Computed values

Compound	Symmetry	System	Functional	Result
Hf3GaN(0 1 0) surface	Cmcm	a half layer of Ga termination above 2 Hf	DFT (r2SCAN)	vertical relaxation of surface gallium (negative towards the centre of the slab) -0.01 Å
ZnS (zinc sulphide)	P3m1	(11-20) surface plane, ZnS termination above ZnS	DFT (r2SCAN)	vertical relaxation of surface zinc (negative towards the centre of the slab) -0.43 Å; vertical relaxation of surface sulfur (negative towards the centre of the slab) 0.12 Å
ZnMnSiO4(0 0 1) surface	Cmcm	a half layer of Mn termination above O	r2SCAN+U	vertical relaxation of surface manganese (negative towards the centre of the slab) -0.19 Å
CrH2	I4/mmm	(100) surface, ending in CrH2 over CrH2	DFT (r2SCAN)	vertical relaxation of surface hydrogen (negative towards the centre of the slab) 0.04 Å; vertical relaxation of surface chromium (negative towards the centre of the slab) -0.13 Å
LaNi(0 1 0) surface	Cmcm	La termination above Ni	DFT (r2SCAN)	vertical relaxation of surface lanthanum (negative towards the centre of the slab) 0.06 Å
Ba2LaInTe5(0 1 0) surface	Cmc21	Te termination above Te	r2SCAN+rVV10	vertical relaxation of surface tellurium (negative towards the centre of the slab) -0.04 Å
YPtAs	P63/mmc	(10-10) surface, ending in 0.5 Y (out of 2 Y) over Pt (out of PtAs), As (out of PtAs), 1.5 Y (out of 2 Y) and PtAs	DFT (r2SCAN)	vertical relaxation of surface yttrium (negative towards the centre of the slab) -0.61 Å
NiPdSi2(1 0 -1) surface	P21/m	NiPd termination above Si	DFT (r2SCAN)	vertical relaxation of surface nickel (negative towards the centre of the slab) -0.17 Å; vertical relaxation of surface palladium (negative towards the centre of the slab) -0.07 Å
BaPtSi(1 0 0) surface	P213	Pt termination above Ba	DFT (r2SCAN)	vertical relaxation of surface platinum (negative towards the centre of the slab) -0.31 Å
La2W2Si2C(1 0 0) surface	C2/m	a half layer of C termination above La	DFT (r2SCAN)	vertical relaxation of surface carbon (negative towards the centre of the slab) -0.52 Å
Co2V2O5(SeO3)2(1 0 -2) surface	P21/m	2 O (out of V2O2) termination above O, 2 V (out of V2O2), 4 O, Co2O, Se, O, O2Se, O2Se, O, Se, Co2O, 4 O and V2O2	r2SCAN+U	vertical relaxation of surface oxygen (negative towards the centre of the slab) -0.01 Å
Pr(HF)(BF4)2F(1 0 0) surface	P21/m	F (out of F3B) termination above F, B (out of FB), 2 F, F (out of FB), F2B (out of F3B) and Pr	DFT (r2SCAN)	vertical relaxation of surface fluorine (negative towards the centre of the slab) -0.38 Å
AgVTeO5	P21/c	(011) surface, ending in AgO over Te and O	DFT (r2SCAN)	vertical relaxation of surface oxygen (negative towards the centre of the slab) -0.03 Å; vertical relaxation of surface silver (negative towards the centre of the slab) -0.40 Å
Y2MgSi2(1 0 0) surface	P4/mbm	a half layer of Mg termination above Si	DFT (r2SCAN)	vertical relaxation of surface magnesium (negative towards the centre of the slab) -0.09 Å
BaReH9 (barium nonahydridorhenate)	P63/mmc	(11-24) surface plane, a half layer of H termination above H, a half layer of H, a half layer of H and BaReH	DFT (r2SCAN)	vertical relaxation of surface hydrogen (negative towards the centre of the slab) -0.01 Å
NdRu2Ge2	I4/mmm	(101) surface, ending in half a plane of Nd over Ru	DFT (r2SCAN)	vertical relaxation of surface neodymium (negative towards the centre of the slab) -0.36 Å